Computed values

At the HSE level, O on N's site next to P on Si's site in β-Si3N4 (P63/m) (charge -1, spin 1/2, on the N site with 3 Si at a mean 1.73 Å, about C1 symmetry) (remark: this charge is never the stable one) shows a net unpaired spin on all nitrogen atoms combined of 0.32 electrons, a net unpaired spin on all oxygen atoms combined of 0.00 electrons, a net unpaired spin on all phosphorus atoms combined of 0.58 electrons and a net unpaired spin on all silicon atoms combined of 0.11 electrons.